{"compound": "reaction MoCp(CO)2(NO)* + H* → Mo(CO)2(NO)* + CpH* on Mo(110)", "method": "r2SCAN+rVV10//rev-vdW-DF2", "remark": "the same calculation in rev-vdW-DF2 missed its lab check; only an estimate, as no saddle converged", "barrier height from the separately adsorbed reactants [eV]": 3.59}
{"compound": "4H-SiC", "space_group": "#186", "system": "Si vacancy neighboring a F interstitial, 4H polytype, charge -2, spin 1/2, on the quasi-cubic site of Si, about Cs symmetry, nucleus: Si with 4 C at 1.82 to 1.90 Å, 1.82 Å from the atom with the most spin, mean of 2 alike", "method": "PBEsol on HSE06 geometries", "net unpaired spin inside the atomic Voronoi polyhedron [electrons]": 0.007}
{"compound": "CO2* → CO* + O* over Ru(0001) with a CO precoverage of 5.9 per nm²", "system": "supercell area of 1.02 nm²", "method": "harmonic transition-state theory on r2SCAN+rVV10//rev-vdW-DF2", "remark": "the same calculation in rev-vdW-DF2 missed its lab check on clean surfaces' barriers", "decadic logarithm of the forward rate coefficient in s⁻¹ at 200 °C": 9.1, "decadic logarithm of the forward rate coefficient in s⁻¹ at 300 °C": 9.9, "decadic logarithm of the forward rate coefficient in s⁻¹ at 400 °C": 10.4, "log10(k_rev/s⁻¹) at 300 °C, per site at unit coverages": -1.7}
{"compound": "α-cristobalite SiO2(101) with 4.9 single silanols per nm²", "system": "band of the bend of OH bonded to Hf (mixed with the torsion of OH bonded to Si; Hf-O stretch of OH bonded to Hf; one mode per cell) at the reacting site after the step Hf-O-H* + ZrCl4 → Hf-O-ZrCl3* + HCl (earlier: HfCl4 binds at O-H and loses Cl as HCl, then H2O replaces the grafted group's Cl with OH, releasing HCl (three times)), 1.6 nm² cell", "method": "rev-vdW-DF2", "remark": "such values missed their lab check in r2SCAN+rVV10; the product may have lower forms", "harmonic frequency [1/cm]": 468}
{"compound": "Ir", "space_group": "#225", "system": "under uniaxial strain perpendicular to (110), in-plane lattice parameters fixed", "method": "RPBE", "remark": "not checked against measurements; in r2SCAN an instability sets in before the peak", "ideal strength under uniaxial strain (first maximum of the true stress) [GPa]": 40.4, "ε_eng at peak tensile stress [%]": 15}
{"compound": "ScRuGe", "space_group": "P-62m", "system": "r2SCAN structure", "method": "DFT (r2SCAN)", "product of bulk resistivity and electron mean free path for current along a, with constant mean free path [×10⁻¹⁶ Ω m²]": 510, "ρλ along the c axis at constant λ [×10⁻¹⁶ Ω m²]": 9.46, "ρ·λ (constant-MFP model, with ρ taken as 3/Tr σ) [×10⁻¹⁶ Ω m²]": 27.4}
{"compound": "clean CoO(100)", "system": "ligand transfer O* + Hhfac → O-H* + hfac*, which hands hfac to a top Co atom (originally bonded to 5 O), 1.42 nm² supercell", "method": "HSE06-D3(BJ)//r2SCAN+rVV10", "remark": "not checked against measurements; a structure isn't fully relaxed", "reaction energy ΔE_r from the isolated reactants to the product [eV]": -1.64}
{"compound": "zinc-blende ZnTe", "system": "W on the Zn site", "method": "DD-RSH-CAM", "remark": "spin-orbit coupling matters here, and is left out; less sure for a partly filled d or f shell; a charge may not be stable", "transition level ε(-1/-2) measured from the VBM [eV]": 2.79, "transition level ε(-1/-2) measured down from the CBM [eV]": 0.01}
{"compound": "TaC", "space_group": "#225", "system": "Zn on the C site", "method": "RPBE on r2SCAN geometries", "remark": "not checked against measurements", "Zn impurity formation energy, referenced to bulk Zn and diamond [eV]": 4.21}
{"compound": "the aqueous cleavage of the Ge-Ge bond of GeH2(GeH3)-GeH3 (a cluster model of germanium) by F⁻ with NH4⁺", "system": "3 further explicit waters, etchant at 1 mol/L, its parts already together, direct path with no adduct", "method": "B3LYP-D4/C-PCM", "remark": "this method missed its lab check; ωB97M-V's barriers for Ge and SiGe are far above those from measured etch rates", "free energy rise between the two structures that determine the ωB97M-V barrier (25 °C) [kJ/mol]": 161.7}
{"compound": "Pt interstitial within a freestanding 1T-PtS2 monolayer", "method": "hybrid DFT (HSE06)", "remark": "the same atoms are lower as another defect; a hybrid suits the metal reservoir poorly; not checked against measurements", "E_form (neutral, fcc Pt reference) [eV]": 2.81, "formation energy of the neutral defect under Pt-rich conditions [eV]": 2.81, "formation energy of the neutral defect under S-rich conditions [eV]": 4.24}
{"compound": "H-covered Si(110)", "system": "reaction H* + H* → H2(g) (recombinative desorption) at two bonded surface atoms (Si-H and Si-H), 1.25 nm² cell", "method": "HSE06-D3(BJ)//r2SCAN+rVV10", "remark": "r2SCAN+rVV10 missed its lab check on barriers", "activation barrier [eV]": 2.83, "reverse barrier from the adsorbed products [eV]": 0.67}